Calculated properties

| Compound | Symmetry | System | Method | Remark | Result |
|---|---|---|---|---|---|
| triclinic BaK2GeSSe3 | P1, No. 1 | cell parameters taken from BaAg2GeSSe3 | BEEF-vdW | - | reciprocal of the direction-averaged inverse hole effective mass 1.052 m0 |
| monoclinic C7H8N4S | P21, No. 4 | - | TM | - | reciprocal of the direction-averaged inverse hole effective mass 4.686 m0 |
| W4S3Se5 | Pm | +1.6% biaxial strain in the (001) plane, other dimensions held | GFN1-xTB (tight binding) | doubtful: it relaxed to a cell whose proportions differ from the given one's by over 8% | reciprocal of the direction-averaged inverse hole effective mass 0.674 m0; energy difference ΔE with respect to the unstrained lattice 6.092 meV/atom; average in-plane normal stress (+ tensile, − compressive) 3.280 GPa |
| hexagonal TlHF2 | P63/mmc, No. 194 | - | TASK | - | reciprocal of the direction-averaged inverse hole effective mass 3.388 m0 |
| trigonal Li2CdSTe | P3m1, No. 156 | (0001) plane strained biaxially by +1.5% | r²SCAN+SOC | - | reciprocal of the direction-averaged inverse hole effective mass 0.352 m0 |
| tetragonal Ac2Y4O8IBr | I4/mmm, No. 139 | cell parameters taken from Ac2La4O8IBr | PBEsol | - | reciprocal of the direction-averaged inverse hole effective mass 1.399 m0 |
| delafossite ScCuO2 | R-3m, No. 166 | - | TASK | doubtful | reciprocal of the direction-averaged inverse hole effective mass 1.052 m0 |
| trigonal CsHgTlCl6 | P312, No. 149 | +2% [11-20] uniaxial strain | r2SCAN | doubtful | reciprocal of the direction-averaged inverse hole effective mass 8.192 m0 |
| Na2BaSiSe4 | I-42m | - | PBEsol | - | reciprocal of the direction-averaged inverse hole effective mass 0.968 m0; C11 58.74 GPa; C12 17.72 GPa; C13 17.79 GPa; C33 46.09 GPa |
| Te2SeSO8 | Cm | -0.5% uniaxial strain along [010] | TASK | - | reciprocal of the direction-averaged inverse hole effective mass 3.610 m0 |
| MgCu2SiS4 | Pmn21 | +0.5% biaxial strain in the (001) plane | PBEsol | - | reciprocal of the direction-averaged inverse hole effective mass 0.748 m0; energy difference ΔE with respect to the unstrained lattice 0.351 meV/atom; average in-plane normal stress (+ tensile, − compressive) 0.713 GPa |
| tetragonal NaInSe2 | I-42d, No. 122 | - | r2SCAN | - | reciprocal of the direction-averaged inverse hole effective mass 0.571 m0 |